Al2GaAs3 (Cc) | HSE06+D3(BJ) | calculated E_g: 2.12 eV
D023 HfAl3(100) surface, 10.0 Å film | r2SCAN+rVV10 | N(E) within ~0.2 eV of E_F: 0.373 states/eV per atom